Q: What does SCAN+rVV10 give for SrSbAsO6(11-20) surface (space group P312, trigonal) (5.1 Å thick film)?
A: The ionization potential (IP) is 6.6 eV.

Task: estimate the HSEsol result for Ga3Al2Zn2Ba (space group Cm, monoclinic).
Answer: computed band gap 0.0 eV

Q: What does PBEsol give for Mo substituting for Ti (Mo_{Ti}) (site 4 of 4) in Ti7HfN8 (space group C2/m, monoclinic) (1/21 substitution) (remark: doubtful)?
A: The substitution energy E_sub is 2.9 eV.

Task: estimate the PET-OMAD-S (machine-learned potential) result for C substituting for Ge (C_{Ge}) (next to 2 Ge and 2 Sn) in Sn5Ge5Si2 (space group Pm, monoclinic) (1/10 substitution).
Answer: substitution energy E_sub 2.8 eV

Q: What does LDA give for neutral B at an interstitial site (B_{i}) in nickel diantimonide (space group Pa-3, cubic) (24-atom cell, Ni-rich growth conditions) (remark: doubtful: it includes the strain energy of another functional's geometry)?
A: The defect formation energy is 1.5 eV.

Q: What does PBEsol give for a (11-20)-cut slab of Zn4RhIrSi2 (approximately 8 Å thick, with Co on the outermost Ir sites)?
A: The average DOS within approximately ±0.2 eV of the Fermi level is 0.360 states/eV per atom.

Task: estimate the r2SCAN result for Ga substituting for Zn (Ga_{Zn}) (10-fold site) in Zn12Lu (space group C2/m, monoclinic) (1/24 substitution).
Answer: substitution energy E_sub 0.3 eV

Q: What does r2SCAN+rVV10 give for Bi2SnHg(11-20) surface (space group R-3m, rhombohedral) (4.4 Å thick film) (remark: doubtful: it includes the strain energy of another functional's geometry)?
A: The surface energy per unit area is 0.4 J m⁻².

Q: What does PBEsol give for Ga substituting for In (Ga_{In}) (site 2 of 2) in SnIn4Ni15 (space group P4/mmm, tetragonal) (x_Ga = 12.5%)?
A: The lattice parameter along the a axis is 3.673 angstrom, the lattice constant c is 18.28 angstrom, the average bond length at the dopant site (12 nearest neighbors) is 2.529 angstrom and the change in average atomic volume is -1.156 %.

Q: What does rVV10 give for a neutral Te-on-Sn antisite in SnSbTe3 (space group P-1) (30-atom cell)?
A: The average DOS within approximately ±0.4 eV of the Fermi level is 0.437 states/eV per atom.

Task: estimate the PBEsol result for Bi substituting for Te (Bi_{Te}) (site 1 of 6) in Zn2HgTe3 (space group Cm, monoclinic) (1/18 substitution).
Answer: substitution energy E_sub 1.4 eV

Task: estimate the SevenNet-0 (machine-learned potential) result for a neutral In-on-Al antisite (In_{Al}) in AlIn7Ba2 (space group P-4m2, tetragonal) (vs. pure elements, 40 atoms/cell).
Answer: defect formation energy -0.4 eV